At the binary-encounter-Bethe (BEB) theory on G0W0 levels//ωB97X-D3(BJ) level, gaseous As(NHMe)3 (name: tris(methylamino)arsine) (remark: not checked against measurements) shows a rate coefficient for ionization by electron impact (Maxwell–Boltzmann distribution, k_BT_e = 2 eV) of 8.3e-16 m³/s, a rate coefficient for ionization by electron impact (Maxwell–Boltzmann distribution, k_BT_e = 3 eV) of 5.6e-15 m³/s, a rate coefficient for ionization by electron impact (Maxwell–Boltzmann distribution, k_BT_e = 5 eV) of 3.2e-14 m³/s and a rate coefficient for ionization by electron impact (Maxwell–Boltzmann distribution, k_BT_e = 10 eV) of 1.6e-13 m³/s.

According to r²SCAN, a free-standing 0.44 nm diameter [111] nanowire of RuAl [Pm-3m] (6 atoms per repeat, as Al3Ru3) (remark: magnetic here, unlike the bulk, perhaps spuriously; another spin state competes; another spin state is nearly tied, and may conduct very differently) has a maximum magnetic moment per atomic site of 1.05 μ_B and a Σμ_i over all atoms in the 6-atom cell of 3.03 μ_B.

According to ωB97X-D3(BJ), the gas-phase silyl-transfer TS leading from the reactants SnCl4 and Si2Cl6 to the products Sn(SiCl3)Cl3 and SiCl4 (singlet path) has a bond-breaking Sn···Cl distance of 2.65 Å, a Mayer bond order of the scissile tin–chlorine bond of 0.44, a breaking-bond distance r(Si–Si) of 2.72 Å, a Mayer bond order (MBO) of the Si–Si bond being broken of 0.45, a forming Sn–Si bond length of 2.94 Å and a forming-bond Sn-Si Mayer BO of 0.41.

At the PBEsol ΔSCF on r2SCAN+rVV10 geometries level, a C atom (in C2H6N; bonded to 3 H and N; C-N 1.46 Å) of reacted W(NtBu)2(NMe2)2 (split into C10H24N3W (on Al and N) and C2H6N (on Al)) on bare AlN(10-10) (coverage 0.59 per nm²) (remark: not checked against measurements; other products may be lower) shows a core-level C 1s binding-energy shift relative to C bonded to 3 H and N in gaseous W(NtBu)2(NMe2)2 of -1.01 eV.

At the binary-encounter-Bethe (BEB) theory on G0W0 levels//ωB97X-D3(BJ) level, gaseous WF4Cl2 (name: dichlorotetrafluorotungsten) (remark: not checked against measurements) shows a total ionization cross section at an incident electron energy of 200 eV of 12.7 Å², a total ionization cross section at an incident electron energy of 500 eV of 7.96 Å² and a total ionization cross section at an incident electron energy of 1000 eV of 4.97 Å².

At the r²SCAN level, Ta at an interstitial site in normal spinel MgAl2O4 shows a nearest-neighbor Ta-O distance (charge state -1) of 1.87 Å.

At the RPBE//rev-vdW-DF2 level, the bond scission of adsorbed CH3CCH that gives CH2CCH* and H* on iridium (100) (remark: not checked against measurements) shows a reaction energy at infinite separation of the adsorbed species of 0.02 eV.

According to BEEF-vdW on rev-vdW-DF2 geometries, an ordered monolayer of the carboxylic acid C13H10O2 (R-COOH → RCOO* + ½ H2, R = biphenyl-4-yl) on clean Cu(100) (3.94 molecules per nm², 2 per cell) (remark: this kind of calculation missed its lab check; such changes were mostly too negative) has a work function change upon coating of -1.26 eV.

According to HISS, H_i close to the Ge(001)–GeO2 boundary (0.1 Å into the Ge from interface 2, bonded to 1 O at charge +1, bonded to 1 O at charge -1) (remark: one site in one model; one charge is only metastable; the H stays a proton, with its electrons on the stack's own atoms; the same calculation in HSE06 missed its lab check) has a thermodynamic transition level ε(+1/0) relative to the Ge valence band maximum of 1.08 eV.

At the ωB97M-V//ωB97X-D3(BJ) level, the abstraction Ga(C2H5)3(g) + O(g) → Ga(C2H4)(C2H5)2(g) + OH(g) shows a Δ_rH(298 K) of -57.6 kJ mol⁻¹, a Δ_rG(100 °C, 1 bar) of -65.7 kJ mol⁻¹, a Δ_rG(200 °C, 1 bar) of -68.7 kJ mol⁻¹, a Δ_rG(300 °C, 1 bar) of -71.9 kJ mol⁻¹ and a Δ_rG(400 °C, 1 bar) of -75.3 kJ mol⁻¹.

At the HISS level, an As vacancy near the interface of Al2O3 on As-terminated In0.5Ga0.5As(001) (1.1 Å into the In0.5Ga0.5As from interface 1, the upper As-terminated (001) face of In0.5Ga0.5As against Al2O3) (remark: one site in one model; one charge is only metastable; the same calculation in HSE06 missed its lab check) shows a Fermi level position above the In0.5Ga0.5As VBM where the stable charge state changes between +1 and 0 of 1.15 eV and a Fermi level position above the In0.5Ga0.5As VBM where the stable charge state changes between 0 and -1 of 1.32 eV.

At the r²SCAN level, an O atom (bonded to 2 In and 1 Ga; 3.37 Å from the defect) at an O vacancy with one H 3.0 Å away (charge -1; as H on metal; the missing O was bonded to 2 In and 1 Zn; the metals nearest to the vacant site are In at 1.4 Å, In at 2.4 Å, Zn at 2.6 Å, Ga at 3.1 Å and In at 3.7 Å) in amorphous InGaZnO4 of low density (4.75 g/cm³) (remark: such values missed their lab check; a learned potential made the glass; metals trap two of the electrons, and in HSE06 such forms are almost never as stable as charge +1) shows a ¹⁷O quadrupolar coupling constant C_Q of 5.01 MHz and an electric field gradient asymmetry parameter of 0.60.

According to HSE, an O atom (bonded to 3 Al at 1.78 to 1.84 Å; 4.6 Å from the defect's centre; 3.6 Å into the amorphous Al2O3 from the other interface) at an O vacancy (charge +2; 5.4 Å into the amorphous Al2O3 from the interface) in a stack of a-Al2O3/(-201) β-Ga2O3 heterostructure (remark: one small model of the interface; the glass has partly ordered; includes a wider rearrangement of the stack; atoms move off their sites) has a ground-state IAO charge of O of -0.90 e.

At the r²SCAN level, C on O's site next to interstitial Cu in α-quartz SiO2 [P3221] (in its lowest form at each charge) (remark: not checked against measurements) shows a lowest principal value of the force dipole tensor at defect charge q = -1, Fermi level at the top of the valence band (positive when it dilates the crystal) of 3.3 eV, an intermediate principal value of the elastic dipole tensor (positive = expansive) for charge state -1, Fermi level at the VBM of 5.4 eV and a largest elastic dipole eigenvalue at charge -1, Fermi energy at the valence-band maximum (positive if the lattice expands) of 10.5 eV.

According to HSE06 ΔSCF on r2SCAN geometries, substitutional Mg paired with substitutional Ge in cubic diamond (C) (charge 0, atom: Mg with 9 C at 1.83 to 2.12 Å and 1 Ge at 2.22 Å, part of the defect) (remark: such values missed their lab check, which had only other elements; one k-point can split like atoms by about 0.3 eV; the frozen core may make Mg's shifts 10 to 20% too large) has a ΔE_B(Mg 2p) relative to Mg_C (q = -2) of 4.83 eV.

According to ωB97M-V//ωB97X-D3(BJ), gaseous Mo(EtCp) (name: (ethylcyclopentadienyl)molybdenum) has an electron affinity (adiabatic) of 0.96 eV.